Calculations on Lu substituting for Ti in TiCoSi (space group P31m) (1 in 9) with PBEsol yield a DOS near E_F (about ±0.4 eV) of 0.703 states/eV per atom. With PET-OMAD-S (machine-learned potential), we obtain for HfTa2MoC4 (hafnium tantalum molybdenum carbide) (space group C2/m) a K_0 of 285 GPa.